Q: What does DFT-r2SCAN give for tetragonal titanium nitride (Ti4N3) (I4/mmm)?
A: The interband ε2 (3 eV) is 9.0 and the interband ε2 (5 eV) is 8.7.

Task: estimate the DFT-r2SCAN result for tetragonal Na5Cm4Si4O17 (I-4).
Answer: calculated band gap 0.20 eV